Calculated properties

tetragonal ThAs2 (space group P4/nmm, No. 129); DFT-r2SCAN; magnetic moment 0.00 μB/atom